DFT results

Calculations on a complex of strontium incorporated on the hafnium sublattice and tantalum incorporated on the hafnium sublattice in HfZrO<sub>4</sub> (space group Pc) (polar o-phase, (001) planes stacked Hf/Zr/Hf/Zr, q = -2, spin state S = 1/2, local symmetry ~C1) with r2SCAN on HSE06 geometries yield a spin population summed over all Hf atoms of 0.02 electrons, a spin population summed over all O atoms of 0.23 electrons, a spin population summed over all Sr atoms of 0.00 electrons, a spin population summed over all Ta atoms of 0.64 electrons and a spin population summed over all Zr atoms of 0.11 electrons. Calculations on La on Hf's site next to Nb on Hf's site in monoclinic HfO2 (space group P21/c) (charge +2, spin 1, about C1 symmetry) with DD-PBE0 on HSE06 geometries yield a spin population summed over all Hf atoms of -0.07 electrons, a spin population summed over all La atoms of 0.03 electrons, a spin population summed over all Nb atoms of 0.00 electrons and a spin population summed over all O atoms of 2.04 electrons. Calculations on a complex of nitrogen incorporated on the oxygen sublattice and yttrium incorporated on the hafnium sublattice in zircon-type HfSiO<sub>4</sub> (0 charge state, spin-1, near-Cs symmetry) with PBEsol on HSE06 geometries yield a spin population summed over all Hf atoms of -0.01 electrons, a spin population summed over all N atoms of 1.51 electrons, a spin population summed over all O atoms of 0.48 electrons, a spin population summed over all Si atoms of 0.00 electrons and a spin population summed over all Y atoms of 0.01 electrons.